Simulation summary

r2SCAN+U gives La3MoO7 [P212121] a conduction-band density-of-states effective mass of 7.7 m₀, an effective conduction band density of states (300 K) of 5.4e+20 cm^-3, a CB1–CB2 separation within the CBM spin channel of 0.00 eV, a m_h* of 6.1 m₀, a m_dh* of 8.2 m₀ and an effective density of states in the valence band at room temperature of 5.8e+20 cm^-3. r2SCAN+U+rVV10 predicts that Mn4(C2O4)(PO4)2·2H2O [P21/c, monoclinic] has a conduction-band density-of-states effective mass of 22 m₀, an effective conduction band density of states (300 K) of 2.5e+21 cm^-3, a CB1–CB2 separation within the CBM spin channel of 0.00 eV, a m_h* of 3.0 m₀, a m_dh* of 9.2 m₀ and an effective density of states in the valence band at room temperature of 7e+20 cm^-3.